DFT results

* KAu (P63/mmc, #194): BEEF-vdW mass density 5.31 g/cm³, electronic density of states at the Fermi level N(EF) 0.29 per eV per atom
* SnSbAsTe (P21/m, #11): optB86b-vdW E_form -0.09 eV per atom
* NaVN2 (R-3m, #166): PBE E_form -0.54 eV per atom
* La4Cu3MoO12 (R3m): r²SCAN mass density 5.70 g/cm³, energy relative to competing phases 80 meV per atom, energy of cohesion 5.87 eV per atom
* CaV2O5 (Pmmn, #59): r2SCAN+U mass density 3.69 g/cm³, energy relative to competing phases -19 meV per atom
* RbCuCl3 (Pbcn): r²SCAN mass density 3.27 g/cm³, energy relative to competing phases -7 meV per atom, energy of cohesion 3.08 eV per atom
* Zr3Te4Cl4 (P3m1): r2SCAN+D4 V/N 31.2 Å³ per atom
* LiVBr4 (P21/c): r2SCAN+U+rVV10 V/N 24.3 Å³ per atom
* Co9O10 (C2): r2SCAN+U magnetic moment 0.05 Bohr magnetons per atom
* CeMn2Co3P3 (Cmcm, #63): PBE mass density 7.33 g/cm³, energy relative to competing phases 54 meV per atom, energy of cohesion 4.93 eV per atom, electronic density of states at the Fermi level N(EF) 0.70 per eV per atom
* CsKAu2S4 (P4/m): r²SCAN magnetic moment 0.00 Bohr magnetons per atom
* KLi(ClO4)2 (P-3, #147): HSE06 calculated Eg 8.08 eV
* CaSO4 (Cmcm, #63): PBE mass density 2.84 g/cm³, energy relative to competing phases -209 meV per atom, energy of cohesion 5.09 eV per atom [measured: density 3 g/cm³ (anhydrite, from specific gravity), cohesive energy 2887.8 kJ/mol (298 K, enthalpy of atomisation at 298.15 K)]
* La3NiO6 (P2/m): r2SCAN+U (remark: the magnetic order is undecided) max. atomic moment 0.92 μ_B, saturation magnetisation μ_0M_s 0.08 T, FM stabilisation energy against the most favourable competing order 0.0 meV per magnetic atom
* Zn2Al3Hf2N7 (R3m): r²SCAN E_form -1.35 eV per atom
* RbPCl6 (R-3m, #166): diffusion Monte Carlo on cohesion (with LDA's fixed nodes) DMC atomization energy per atom 2.58 eV per atom
* double perovskite K2LiInF6: r²SCAN E_form -3.03 eV per atom
* ScNiGa4Si (P4/mmm, #123): r²SCAN V/N 15.8 Å³ per atom
* MnGeO4 (P21/c): r2SCAN+U V/N 9.3 Å³ per atom
* Cr2Ti3Nb2O13 (P2/m): r2SCAN+U mass density 4.49 g/cm³
* Fe2OCl4 (C2/c, #15): r2SCAN+U+rVV10 mass density 2.60 g/cm³
* LiMnTiI6 (P312, #149): r2SCAN+U+rVV10 V/N 33.5 Å³ per atom
* K2NiF4-type Rb2MgF4 (I4/mmm, #139): r2SCAN+rVV10 V/N 15.8 Å³ per atom
* Ce2Mn2Cu9Zn6 (R-3m, #166): PBE max. atomic moment 3.12 μ_B, saturation magnetisation μ_0M_s 0.00 T, magnitude of the spin polarization at the Fermi level 0.0 %